Crystal, Space group, Theory, Result
Bi2PdO4, Pbca, r2SCAN meta-GGA, principal EFG component Vzz at the Bi site -56.0 ×10²¹ V/m²; Bi quadrupolar asymmetry parameter ηQ 0.22; absolute value of the nuclear quadrupole coupling constant of bismuth 571 MHz; highest Bi NQR frequency 94.8 MHz
Li2AgSbBr6, R3, r²SCAN+rVV10, principal EFG component Vzz at the Ag site 0.70 ×10²¹ V/m²; Ag quadrupolar asymmetry parameter ηQ 0.00; principal EFG component Vzz at the Sb site 0.088 ×10²¹ V/m²; Sb quadrupolar asymmetry parameter ηQ 0.00; absolute value of the nuclear quadrupole coupling constant of antimony 1.16 MHz; highest Sb NQR frequency 0.348 MHz
CuPd2PtO6, Cmmm, r²SCAN+U, principal EFG component Vzz at the Cu site -18.0 ×10²¹ V/m²; Cu quadrupolar asymmetry parameter ηQ 0.12; absolute value of the nuclear quadrupole coupling constant of copper 95.8 MHz; highest Cu NQR frequency 48.0 MHz
L12 Co3Al, -, r2SCAN meta-GGA, principal EFG component Vzz at the Co site 3.11 ×10²¹ V/m²; Co quadrupolar asymmetry parameter ηQ 0.00; absolute value of the nuclear quadrupole coupling constant of cobalt 31.5 MHz; highest Co NQR frequency 6.76 MHz; principal EFG component Vzz at the Al site 0.00 ×10²¹ V/m²
RbPbMn2I8, P-3, r²SCAN+U+rVV10, principal EFG component Vzz at the Rb site 0.01 ×10²¹ V/m²; principal EFG component Vzz at the Pb site -1.59 ×10²¹ V/m²; Pb quadrupolar asymmetry parameter ηQ 0.00; principal EFG component Vzz at the Mn site -0.41 ×10²¹ V/m²; Mn quadrupolar asymmetry parameter ηQ 0.00; absolute value of the nuclear quadrupole coupling constant of manganese 3.30 MHz
Zr10NiSnSb4, I422, r2SCAN meta-GGA, principal EFG component Vzz at the Ni site 4.37 ×10²¹ V/m²; Ni quadrupolar asymmetry parameter ηQ 0.00; absolute value of the nuclear quadrupole coupling constant of nickel 17.1 MHz; highest Ni NQR frequency 8.56 MHz; principal EFG component Vzz at the Sn site 9.86 ×10²¹ V/m²; Sn quadrupolar asymmetry parameter ηQ 0.00
HfNb2Fe, Cmcm, r2SCAN meta-GGA, principal EFG component Vzz at the Hf site -7.12 ×10²¹ V/m²; Hf quadrupolar asymmetry parameter ηQ 0.16; absolute value of the nuclear quadrupole coupling constant of hafnium 581 MHz; highest Hf NQR frequency 124 MHz; principal EFG component Vzz at the Nb site 2.79 ×10²¹ V/m²; Nb quadrupolar asymmetry parameter ηQ 0.62
FrHS2O6F2, C2/c, r2SCAN meta-GGA, principal EFG component Vzz at the Fr site 4.90 ×10²¹ V/m²; Fr quadrupolar asymmetry parameter ηQ 0.97; principal EFG component Vzz at the H site 0.54 ×10²¹ V/m²; H quadrupolar asymmetry parameter ηQ 0.72; absolute value of the nuclear quadrupole coupling constant of hydrogen 0.037 MHz; highest H NQR frequency 0.035 MHz
Y4BiAs2Te, P2/m, r²SCAN+rVV10, principal EFG component Vzz at the Bi site 1.97 ×10²¹ V/m²; Bi quadrupolar asymmetry parameter ηQ 0.65; absolute value of the nuclear quadrupole coupling constant of bismuth 20.1 MHz; highest Bi NQR frequency 3.23 MHz; principal EFG component Vzz at the Te site 3.77 ×10²¹ V/m²; Te quadrupolar asymmetry parameter ηQ 0.75
AgNi2TeO6, P1, r²SCAN+U, principal EFG component Vzz at the Ag site -14.3 ×10²¹ V/m²; Ag quadrupolar asymmetry parameter ηQ 0.28; principal EFG component Vzz at the Te site -6.69 ×10²¹ V/m²; Te quadrupolar asymmetry parameter ηQ 0.17
Ti6IrPt, Pm-3, r2SCAN meta-GGA, principal EFG component Vzz at the Ti site 5.42 ×10²¹ V/m²; Ti quadrupolar asymmetry parameter ηQ 0.21; absolute value of the nuclear quadrupole coupling constant of titanium 32.4 MHz; highest Ti NQR frequency 6.90 MHz
LiIn3Cl6, Fm-3m, r²SCAN+rVV10, principal EFG component Vzz at the Li site 0.00 ×10²¹ V/m²; principal EFG component Vzz at the Cl site 10.6 ×10²¹ V/m²; Cl quadrupolar asymmetry parameter ηQ 0.00; absolute value of the nuclear quadrupole coupling constant of chlorine 20.9 MHz; highest Cl NQR frequency 10.4 MHz